crystal; symmetry; method; m*_DOS,e [m_0]; electron effective mass in the lightest direction [m_0]; effective electron mass m_n* in the direction of largest mass [m_0]; CB to CB+1 separation ΔE at the CBM k-point [eV]; hole DOS mass [m_0]; hole effective mass in the lightest direction [m_0]
LiAs; P2_12_12_1; r2SCAN meta-GGA; 0.89; 0.54; 0.87; 0.31; 1.20; 0.50